Calculated properties

With r2SCAN meta-GGA, we obtain for a substitutionally disordered alloy of Pb0.143Zn0.857Se in F-43m (remark: The cell didn't keep the structure that is given, since its atoms moved up to 1.3 Å from their sites, so its values are those of a distorted form) an avg. interatomic distance for bonded Zn–Se pairs of 2.47 Å and an avg. interatomic distance for bonded Pb–Se pairs of 2.91 Å.
Calculations on TiNa2GeO5 (001) in P4/nmm (terminated by half a plane of Na, with O beneath) with r2SCAN meta-GGA yield a height of occupied surface states above the valence-band maximum (VBM) of 0.14 eV and an average surface stress (f_xx + f_yy)/2 (positive in tension) of -0.1 N/m.
Calculations on an Al vacancy defect (v_{Al}) in AlGa7P8 in F-43m with r2SCAN with HSE06 band edges (remark: further charges may be stable) yield a ZPL (e⁻ capture at q = -1) of 1.21 eV, a relaxation energy E_rel (electron capture, initial charge -1) of 0.17 eV, an avg. phonon energy (e⁻ capture at q = -1) of 21 meV, a lower bound on the electron–phonon coupling strength (Huang–Rhys S) for electron capture at defect charge -1 of 8.1, a classical barrier for nonradiative electron capture in the -1 charge state of 1.53 eV and a PL band maximum ħω_max for radiative capture of a CBM electron in charge state -1 of 1.03 eV.
Calculations on PrHo3S6 in P21/m with r2SCAN with HSE06 band edges yield a p-type Fermi-level pinning energy relative to the valence band maximum of -0.10 eV and an n-type doping limit below the CBM of -0.86 eV.
Calculations on sulfur dissolved at low concentration in 1T-TiSe2 with r2SCAN+rVV10 (remark: it replaces Se) yield a solution enthalpy at the solid solubility limit of 0.02 eV and a volume change of -2.9 Å³ per solute atom.
With r2SCAN with HSE06 band edges, we obtain for N substituting for S (N_{S}) in Dy2OS2 in Pnma (4c site (0.4, 0.25, 0.01)) (remark: further charges may be stable) an unpaired-spin count for q = 0 of 1 and an unpaired-spin count for q = -1 of 0.00.
Calculations on the (20-1) surface of Ag2Al2Te3Se in C2 (ending in Ag over Se, from the bulk band edges) with r2SCAN+rVV10 yield an electron affinity of 3.8 eV.
With r2SCAN meta-GGA, we obtain for a neutral Si vacancy in DyOs2Si2 in I4/mmm (Si-rich) an energy of formation of 4.6 eV.
With HSE06 hybrid DFT, we obtain for B on Si's site next to interstitial H in alpha-quartz SiO2 in P3221 a spin magnetic moment in the +1 charge state of 1 Bohr magnetons and a spin magnetic moment in the 0 charge state of 0 Bohr magnetons.
With r2SCAN with HSE06 band edges, we obtain for N substituting for O (N_{O}) in GaInBa2O5 in Imma (4c site (0.25, 0.25, 0.25)) a (−/0) defect level above the top of the valence band of 1.35 eV and a (−/0) defect level below the bottom of the conduction band of 1.56 eV.
With r2SCAN meta-GGA, we obtain for the (101) surface of Ti5RhSb2 in I4/mcm (ending in half a plane of TiRh over Ti) a WF of 3.6 eV.
With HSE06 hybrid DFT, we obtain for the (331) surface of Cs2PtH6 in Fm-3m (ending in 2 H over Cs, from the bulk band edges) an electron affinity of 1.1 eV.
Calculations on InPd2La (0001) in P6_3/mmc (terminated by half a plane of La, with Pd beneath) with r2SCAN meta-GGA yield a specific surface energy of 1.2 J m-2.
With r2SCAN+U, we obtain for a substitutionally disordered alloy of LuCo0.75Ni0.25O3 in Pnma a mixing energy per atom (ΔE_mix) of 2.5 meV per atom, an interaction parameter Ω of 0.067 eV per shared site, a net magnetic spin moment μ_spin of 0.05 μB/atom, a mass density of 9.27 g/cm³ and a (V − V_Vegard)/V_Vegard of 0.7 %.
With r2SCAN meta-GGA, we obtain for Cu2CaSrAs2 (0001) in P-3m1 (terminated by half a plane of Ca, with CuAs beneath, from the bulk band edges) (remark: The ionisation energy lies outside the usual range, so it may be wrong) an ionization potential (IP) of 1.4 eV.
Calculations on CuGeF6 (10-1) in P-1 (F-terminated, with 2 F beneath) with r2SCAN meta-GGA yield a μ_loc (topmost Cu atoms) of 0.79 Bohr magnetons.